Computed values

r2SCAN shifted to the HSE06 gap gives RhLi2Rb3F9 (space group P-3m1) a real part of the refractive index at 589 nm with the electric field perpendicular to c of 1.60 and a c-axis refractive index at 589 nm of 1.57. r2SCAN shifted to the HSE06 gap predicts that Ba4VN4 (space group P-1) has a refractive index for 589 nm light polarised at an angle of 48° to the b-axis of 2.67, a refractive index at 589 nm for light polarized at 52° to a of 2.85 and a principal refractive index at 589 nm (axis inclined 23° to c) of 2.86. r2SCAN+U shifted to the HSE06 gap gives MoZrO4 (space group C2/m) a refractive index at 589 nm for light polarized at 12° to a of 2.29, a refractive index for 589 nm light polarised at an angle of 34° to the b-axis of 2.37 and a principal refractive index at 589 nm (axis inclined 32° to c) of 2.60. r2SCAN+rVV10 shifted to the HSE06 gap gives C11H14N2O4 (space group P-1) a principal refractive index at 589 nm (axis inclined 43° to c) of 1.51, a refractive index for 589 nm light polarised at an angle of 41° to the b-axis of 1.92 and a refractive index at 589 nm for light polarized at 38° to a of 2.25. r2SCAN+U shifted to the HSE06 gap predicts that NiTi3V2P6O24 (space group R3) has a real part of the refractive index at 589 nm with the electric field perpendicular to c of 1.90 and a c-axis refractive index at 589 nm of 0.67. r2SCAN shifted to the HSE06 gap gives PuIrH3 (space group P-1) a refractive index at 589 nm for light polarized at 27° to a of 3.63, a refractive index for 589 nm light polarised at an angle of 41° to the b-axis of 3.76 and a principal refractive index at 589 nm (axis inclined 46° to c) of 5.19. r2SCAN+rVV10 shifted to the HSE06 gap gives CsYCd2Br8 (space group C2/m) an index of refraction for b-polarized light (589 nm) of 1.85, a refractive index at 589 nm for light polarized at 23° to a of 1.87 and a principal refractive index at 589 nm (axis inclined 12° to c) of 1.91. r2SCAN shifted to the HSE06 gap predicts that Sn2Mg3O7 (space group Cmc21) has a n (E ∥ a, λ = 589 nm) of 1.88, an index of refraction for b-polarized light (589 nm) of 1.88 and a c-axis refractive index at 589 nm of 1.87. r2SCAN shifted to the HSE06 gap gives PbSrGeO4 (space group P212121) a n (E ∥ a, λ = 589 nm) of 2.02, an index of refraction for b-polarized light (589 nm) of 2.02 and a c-axis refractive index at 589 nm of 2.03. r2SCAN shifted to the HSE06 gap predicts that Pu3AgTl2O12 (space group C2/m) has a refractive index at 589 nm for light polarized at 9° to a of 2.52, an index of refraction for b-polarized light (589 nm) of 2.75 and an index of refraction at 589 nm almost perpendicular to the ab-plane of 2.90. r2SCAN shifted to the HSE06 gap gives LuAsP4 (space group P21/m) a principal refractive index at 589 nm (axis inclined 6° to c) of 3.68, an index of refraction for b-polarized light (589 nm) of 4.07 and a RI at 589 nm (almost normal to the bc plane) of 4.29. r2SCAN+rVV10 shifted to the HSE06 gap predicts that RbHfSe3 (space group C2/m) has a principal refractive index at 589 nm (axis inclined 48° to c) of 2.21, a refractive index at 589 nm for light polarized at 19° to a of 2.59 and an index of refraction for b-polarized light (589 nm) of 2.89. r2SCAN shifted to the HSE06 gap predicts that TcUCd2O8 (space group Cmmm) has a n (E ∥ a, λ = 589 nm) of 2.86, an index of refraction for b-polarized light (589 nm) of 2.35 and a c-axis refractive index at 589 nm of 2.77. r2SCAN shifted to the HSE06 gap predicts that Ba3H5I (space group Cmcm) has a n (E ∥ a, λ = 589 nm) of 2.07, an index of refraction for b-polarized light (589 nm) of 2.08 and a c-axis refractive index at 589 nm of 2.08. r2SCAN+rVV10 shifted to the HSE06 gap gives C10H11Br3N4NiO (space group P-1) a principal refractive index at 589 nm (axis inclined 23° to c) of 1.63, a refractive index for 589 nm light polarised at an angle of 30° to the b-axis of 1.88 and a refractive index at 589 nm for light polarized at 29° to a of 1.97. r2SCAN shifted to the HSE06 gap + spin-orbit coupling gives Bi2SeS2 (space group Immm) a n (E ∥ a, λ = 589 nm) of 5.48, an index of refraction for b-polarized light (589 nm) of 4.02 and a c-axis refractive index at 589 nm of 5.10. r2SCAN shifted to the HSE06 gap gives ZnAgCa2F8 (space group P-1) a refractive index for 589 nm light polarised at an angle of 46° to the b-axis of 1.50, a principal refractive index at 589 nm (axis inclined 44° to c) of 1.60 and a refractive index for 589 nm light polarised at an angle of 44° to the b-axis of 1.65. r2SCAN shifted to the HSE06 gap gives Ag2ErGdS4 (space group Cmm2) a n (E ∥ a, λ = 589 nm) of 2.83, an index of refraction for b-polarized light (589 nm) of 2.83 and a c-axis refractive index at 589 nm of 2.74. r2SCAN+U shifted to the HSE06 gap predicts that Ca2MoF8 (space group C2/m) has a refractive index at 589 nm for light polarized at 44° to a of 1.55, a principal refractive index at 589 nm (axis inclined 28° to c) of 1.58 and an index of refraction for b-polarized light (589 nm) of 1.59. r2SCAN shifted to the HSE06 gap gives SmBaLiS3 (space group Pnma) a n (E ∥ a, λ = 589 nm) of 2.36, an index of refraction for b-polarized light (589 nm) of 2.42 and a c-axis refractive index at 589 nm of 2.33. r2SCAN+U shifted to the HSE06 gap predicts that VHfLi4O6 (space group C2) has a principal refractive index at 589 nm (axis inclined 36° to c) of 1.93, an index of refraction for b-polarized light (589 nm) of 2.01 and a refractive index at 589 nm for light polarized at 17° to a of 2.11. r2SCAN shifted to the HSE06 gap + spin-orbit coupling gives Bi2Ag3K3 (space group R-3m) a real part of the refractive index at 589 nm with the electric field perpendicular to c of 4.48 and a c-axis refractive index at 589 nm of 5.23. r2SCAN shifted to the HSE06 gap predicts that Li2O2 (space group C2/m) has an index of refraction for b-polarized light (589 nm) of 1.50, a refractive index at 589 nm for light polarized at 25° to a of 1.52 and a principal refractive index at 589 nm (axis inclined 47° to c) of 1.83. r2SCAN+rVV10 shifted to the HSE06 gap predicts that K2ErYTe4 (space group P2/m) has a refractive index at 589 nm normal to the ab plane of 2.57, an index of refraction for b-polarized light (589 nm) of 2.86 and a n (E ∥ a, λ = 589 nm) of 2.86.